PET-OMAD-S (machine-learned potential) run on Li4Cs2Br3Cl3 in I222, #23 finished: arithmetic mean of the Voigt and Reuss shear moduli = 8.75 GPa, Young's modulus (Voigt–Reuss–Hill average) = 22.96 GPa, largest normal-mode wavenumber at the simulation cell's Brillouin-zone center = 381.8 cm^-1, mixing enthalpy with respect to P-4m2 CsLi2Br3 and P-4m2 CsLi2Cl3 = 3.696 meV/atom, Hill-averaged Poisson ratio = 0.312, speed of sound (longitudinal, polycrystalline) = 3.108 km s⁻¹
vdW-DF-cx run on ordered W0.5Mo0.5Si in Imm2, #44, with the lattice vectors of WTiSi2 finished: near-Fermi-level density of states (DOS, window half-width ≈ 0.2 eV) = 0.792 states/eV per atom, average v_F = 4.795 10⁵ m/s
SOGGA run on delta-SnAu in P63/mmc, #194 (remark: without LO-TO splitting) finished: highest-frequency Γ mode without LO–TO splitting = 169 cm^-1
r²SCAN+D3(BJ)-ATM run on ordered MgS0.8Te0.2 in I-4m2, #119, (001) in-plane biaxial strain of +1% finished: strain-induced change in total energy = 0.653 meV/atom, mean in-plane stress (negative in compression) = 0.422 GPa
GGA-PBEsol run on ZnSrP in C2/m, #12 finished: E_f = -0.77 eV per atom
PBEsol+DMFT run on Rh3NaB in P6/mmm, #191 finished: largest persistent d-electron local moment in the paramagnet = 0.152 Bohr magnetons, maximum equal-time d-shell moment = 1.245 Bohr magnetons, quasiparticle mass renormalization = 1.251
r²SCAN+rVV10 run on V2MgTe4 in C2/m, #12 finished: total magnetic moment per atom = 0.57 μ_B/atom
GGA-PBEsol run on ZnBeSeTe in Pmm2, #25 finished: mean atomic volume = 22.2 Å³/atom
DFT-LDA run on L12 ZnPt3 in Pm-3m, on the lattice of CoPt3 (remark: without LO-TO splitting) finished: highest-frequency Γ mode without LO–TO splitting = 224 cm^-1
r2SCAN meta-GGA run on aluminum vanadate (AlVO4) in C2/m, #12 finished: softest optical mode frequency at q = 0 (negative if unstable) = 138.0 cm^-1, direction-averaged lattice contribution to the thermal conductivity at 300 K = 14.21 W/(m K), average κ_L at 300 K (isotopically pure) = 14.22 W/(m K)
PET-OMat-S (machine-learned potential) run on VMgO3 in Cmcm, #63, (100) in-plane biaxial strain of +1.6% (remark: without LO-TO splitting) finished: highest-frequency Γ mode without LO–TO splitting = 924 cm^-1
r2SCAN meta-GGA run on ordered Zn0.25Cd0.75Te in Amm2, #38 finished: one-third of the trace of the high-frequency dielectric tensor = 7.102, directionally averaged long-wavelength refractive index = 2.665